With PBEsol, we obtain for the band of the Ge-H stretch of GeH bonded to three Ge (2 modes per cell) beside the reacting site before the step B2H6(g) → BH3* + BH3(g) (at two bonded surface atoms (bare Ge and bare Ge)) on Ge(110) slab with H atoms on the remaining surface sites (supercell cross-section 1.4 nm²) an ω_harm (intensity-weighted mean) of 1969 cm^-1.
With transition-state theory on RPBE//r²SCAN+rVV10, we obtain for the reaction Si2Cl6(g) → Si2Cl5* + Cl* (dissociative adsorption) at neighbouring atoms of two dimers in one row (bare Si and bare Si) on otherwise H-covered Si(001)-2×1 (2.36 nm² cell) (remark: r2SCAN+rVV10 missed its lab check on barriers) a log10 of the number of barrier crossings per second per free site from the gas at 1 Torr, 400 °C of -7.4, a log10 of the number of barrier crossings per second per free site from the gas at 1 Torr, 600 °C of -5.7, a log10 of the number of barrier crossings per second per free site from the gas at 1 Torr, 800 °C of -4.5 and a log10 of the number of barrier crossings per second per free site from the gas at 1 Torr, 1000 °C of -3.7.
With HSE06-D3(BJ)//r²SCAN+rVV10, we obtain for the etch step *OH + *OH → *O + H2O(g) (H2O forming from OH and a neighbouring OH; once the site has reacted with 2 HCl) on bare bixbyite In2O3(111) (1.78 nm² cell) (remark: not checked against measurements; the initial surface may have a lower form; the product is barely a minimum) a ΔE_rxn to the adsorbed (pre-desorption) products of 1.49 eV.
With HISS, we obtain for phosphorus on the nitrogen site next to a gallium vacancy defect in alpha-GaN (total spin moment of 1 μB in the 0 charge state and 0 μB in the -1 charge state) (remark: the same atoms are lower as another defect; it has rearranged away from the named sites; one vibration describes it poorly; such values missed their lab check) a mean number of phonons emitted (Huang–Rhys factor) on relaxing in charge state 0 from the charge -1 geometry of 50, a ħΩ (charge 0, 0/-1 configuration coordinate) of 44 meV, a mean number of phonons emitted (Huang–Rhys factor) on relaxing in charge state -1 from the charge 0 geometry of 33 and a ħΩ (charge -1, 0/-1 configuration coordinate) of 32 meV.
Calculations on Mn substituting for Co at the Σ3 (112)[11̄0] symmetric tilt boundary in fluorite CoSi₂ (Co substitutional site, 3.2 Å off the boundary plane, 1 solute/1.04 nm²) with r2SCAN (remark: not checked against measurements) yield an E_seg relative to a substitutional site in bulk CoSi₂ (negative if bound) of 0.03 eV.
With r²SCAN+rVV10, we obtain for the band of the bend of NH bonded to three Al (the highest in wavenumber of 4 such; one mode per cell) at the reacting site after the step N-H* + HfCl4 → N-HfCl3* + HCl on AlN(101̄0) surface with each top-layer Al capped by one NH₂ and each top-layer N by one H (supercell cross-section 0.9 nm²) (remark: not checked against measurements; noisy force constants; the product may have lower forms) an integrated IR absorption intensity per cell, polarised along the surface normal of 0.3 km/mol.
With HSE06, we obtain for V_Si near the SiO₂/Si₀.₅Ge₀.₅(001) interface (Si₀.₅Ge₀.₅ strain-relaxed) (8.9 Å from interface 2 on the Si₀.₅Ge₀.₅ side, at a site with 2 Ge and 2 Si nearest neighbours) (remark: one site in one model; a nearby site is lower; a lower state of another sort isn't counted; not converged with the cell's size; this method missed its lab check) a disproportionation energy U_eff for 2 D^q → D^(q+1) + D^(q−1), q = -2 of 0.53 eV.
With LAK ΔSCF on r²SCAN geometries, we obtain for a Ti atom (bonded to 5 N at 2.05 to 2.19 Å and 1 O at 2.17 Å; bonded to the added O; 4.2 Å into the electrode from the electrode's outer plane) at O on N's site (4.2 Å into the electrode from the electrode's outer plane) in a stack of TiN(001)/a-SiO₂/TiN(001) stack with 1.7 extra O atoms per nm² (remark: atoms' shifts narrowly missed their lab check; one small model of the interface) a Ti 2p3/2 CEBE (zero at EF, scale calibrated to one measured line) of 454.83 eV and a Ti 2p core-level shift relative to the mean binding energy inside the defect-free electrode of -0.14 eV.
With r²SCAN with semicore states, we obtain for an O atom (bonded to 3 In and 1 Zn at 1.89 to 2.23 Å) in a-InZnO (In:Zn = 1:1) (no defects, quench #5) (remark: such values missed their lab check; a learned potential made the glass) a C_Q (e²qQ/h) of ¹⁷O of -2.26 MHz.
Calculations on interstitial C at the C core of the 90° Shockley partial in SiC (F4̄3m) (Burgers vector 1/6⟨112⟩, line along ⟨110⟩, glide plane (111), core structure: glide set, with the double-period reconstruction, one defect per 12.3 Å of line) with HSE06 on r²SCAN geometries (remark: the same calculation in r2SCAN missed its lab check in Si) yield a binding energy to the dislocation (positive = attractive) at a Fermi level 0.55 eV above the VBM of 4.29 eV and a binding energy to the dislocation (positive = attractive) at a Fermi level 2.23 eV above the VBM of 5.82 eV.
With a mean-field microkinetic model on r²SCAN+rVV10//rev-vdW-DF2 (worse than guessing on published processes), we obtain for thermal ALD of NiAl on Al-terminated NiAl(100) from Ni(tmeda)Cl2, then Al(N(CH3)2)3, then H2 (doses: 10 Pa for 2 s then 100 Pa for 10 s then 100 Pa for 10 s, with 5 s purges, tmeda: tetramethylethylenediamine) (remark: this model missed its lab check; growth from the precursor alone may be false; the precursor already loosens a ligand as it lands; the model has no sink for the precursor's carbon, so any that stays limits growth; the precursor may be bound too weakly, as this method favours another spin; saturation is unsure, as dense layers rebuild the surface; self-limited growth, with solid C favoured; not yet steady) a net GPC (Al, 200 °C) of 1.2 atoms/nm² and a net GPC (Ni, 200 °C) of 1.2 atoms/nm².
Calculations on an O atom (bonded to 1 Ga and 3 Zn; 2.64 Å from the defect) at interstitial H (charge -1; as a hydroxyl; nearest metals Zn at 2.4 Å, Zn at 2.4 Å, Zn at 2.4 Å, Ga at 2.6 Å and In at 2.7 Å) in amorphous oxide with a metal composition of In:Ga:Zn = 1:3:2 with HSE06 on r²SCAN geometries (remark: such values missed their lab check; a learned potential made the glass; metals trap two of the electrons, and in HSE06 such forms are almost never as stable as charge +1; includes a lasting rearrangement of the glass) yield a C_Q (e²qQ/h) of ¹⁷O of -1.35 MHz.
With optB86b-vdW, we obtain for the ZrSSe/SnSe₂ heterobilayer (ZrSSe on top, ordered Se-Zr-S from the bottom) under interlayer sliding from AbC AbC to AbC BcA stacking (stacking sequence read from the bottom up, capital letters denote anions, lattice-matched by strain) (remark: not checked against measurements) an a-axis lattice constant of 3.766 angstrom, a change in the electrostatic potential jump, upper minus lower vacuum of 56.1 mV and an out-of-plane 2D switchable polarisation (magnitude of ΔPz/2) of 0.248 pC/m.
With ωB97M-V/SMD//B3LYP-D4 with 12 explicit outer waters, we obtain for the substitution step from [MoO(OH)₃(H₂O)] + C₂H₂O₄ to [MoO(C₂O₄)(OH)(H₂O)₂] + H₂O in water (ligand, in any protonation state: oxalate) (remark: not checked against measurements, and ωB97M-V/SMD's mean absolute error on binding constants is 2.5 log units) a log K at 25 °C of 7.7 and a standard-state reaction Gibbs free energy (25 °C) of -44.2 kJ/mol.
With r²SCAN+rVV10, we obtain for the band of the wag of NH2 bonded to Hf (mixed with the torsion of NH2 bonded to Hf; the lower in wavenumber of 2 such; one mode per cell) at the reacting site after the step N-Hf(NH2)(NMe2)2* + NH3 → N-Hf(NH2)2(NMe2)* + HNMe2 (earlier: Hf(NMe2)4 binds at N-H and loses NMe2 as HNMe2, then NH3 replaces the grafted group's NMe2 with NH2, releasing HNMe2) on β-Si₃N₄(0001) with 6.0 NH₂/nm² and 6.0 NH/nm² (supercell cross-section 1.5 nm²) (remark: such values missed their lab check in r2SCAN+rVV10; the product may have lower forms; less sure, as it couples to atoms that were held) a wave number (harmonic) of 370 cm^-1.
Calculations on the reaction Zr* + 4 F* + 2 HCl(g) → Zr vacancy + ZrF2Cl2(g) + 2 HF(g) at a top Zr atom (originally bonded to 6 F; already out on the surface, 6.4 Å from its lattice site) on fluorinated monoclinic ZrO2(-111), with 18.0 F per nm² (in a rebuilt form of the surface, 1.33 nm² cell) with rev-vdW-DF2//r²SCAN+rVV10 (remark: r2SCAN+rVV10 missed its lab check on which materials etch; the surface has many rebuilt forms, and lower ones may exist; the surface is metastable, as it has a lower form) yield a total reaction energy per atom removed of 2.47 eV.
Calculations on an O atom (bonded to 2 Zr at 1.98 to 2.39 Å and 1 Ti at 1.99 Å; 2.7 Å from the defect's centre; 2.1 Å into the monoclinic ZrO2(010) from the electrode's outer plane) at Cl on N's site (in the electrode's outer plane) in a stack of (010)-oriented monoclinic ZrO₂ between two (001)-oriented TiN electrodes with O added at an areal density of 5.5 nm⁻² with PBEsol ΔSCF on r²SCAN geometries (remark: atoms' shifts narrowly missed their lab check; one small model of the interface; the oxide's binding energies are probably too high) yield an O 1s CEBE (zero at EF, scale calibrated to one measured line) of 529.90 eV.
With TASK, we obtain for O_i near the amorphous SiO₂/amorphous InGaZnO₄ interface, model 2 (0.4 Å deep in the amorphous SiO₂ measured from interface #2, number of bonds: 2 to O for charge +2 e, 1 to Si and 2 to Zn for charge -2 e) (remark: one site in one model; the same calculation in HSE06 missed its lab check) a thermodynamic transition level ε(+2/+1) relative to the valence band maximum of amorphous InGaZnO₄ of 0.00 eV and a thermodynamic transition level ε(+1/0) relative to the valence band maximum of amorphous InGaZnO₄ of 0.26 eV.
Calculations on the reaction HCOOH* → COOH* + H* on Ru(0001) precovered with 3.1 Me-amd per nm² (1.59 nm² cell, Me-amd: N,N'-dimethylacetamidinate) with RPBE//rev-vdW-DF2 (remark: it binds differently on the clean surface; the clean surface's cell may differ in width) yield a transition-state energy relative to that on the clean surface, both referenced to the gas phase of 1.01 eV.
With PBEsol, we obtain for diffusion of the N vacancy along the Σ3 (112)[1-10] symmetric tilt grain boundary in rock-salt TiN (remark: not checked against measurements) a defect formation energy at the boundary minus that of the same defect in bulk TiN of -0.44 eV.
Calculations on the etch step (*O)3SiF + HF(g) + NH3(g) → (*O)2SiF2 + *OH + NH3(g) (HF breaking the Si-O back bond, with NH3 as the proton's relay) on amorphous SiO2 with 4.1 OH per nm² (at a site where one Si atom starts bonded to F at 1.59, O at 1.60, O at 1.63, O at 1.63 Å, 1.45 nm² cell) with r²SCAN+rVV10 (remark: not checked against measurements; a better way to the gas may need less; one patch of a glass that a learned potential made; one site of one small amorphous model; the reference surface relaxed to a lower form; the surface is metastable, as it has a lower form) yield an E_des of the gaseous product of 0.76 eV.
With r2SCAN, we obtain for carbon on the boron site in h-BN (total spin moment of 0 μB in the +1 charge state and 1 μB in the 0 charge state) (remark: this method missed its lab check) a (+/0) charge transition level above the VBM of 3.06 eV and a (+/0) charge transition level below the CBM of 1.72 eV.
With rev-vdW-DF2//r²SCAN+rVV10, we obtain for the reaction H2S(g) → S(surface) + H2(g) on Al(100) surface carrying 0.8 adsorbed sulfur atoms per nm², with no termination before adsorption (1.27 nm^2 surface supercell) (remark: r2SCAN+rVV10 missed its lab check) a mean ΔE_rxn from zero up to this coverage of -1.71 eV.
Calculations on C interstitial at the coincidence-site-lattice interface between Al₃Sc(111) and O-terminated α-SiO₂(0001) (quartz) (most stable interstitial site that displaces no host atom, one solute atom per 0.87 nm², matched at 3:4 surface cells, rotated by 30°, SiO2 strained by 1.7% and 1.7%) with r2SCAN (remark: not checked against measurements; an idealized interface, with no sites tried inside the SiO2; the partner has distorted; may depend strongly on the coverage; a lower structure may exist) yield an E_segr vs interstitial solute in bulk Al₃Sc (<0 = bound) of -1.27 eV.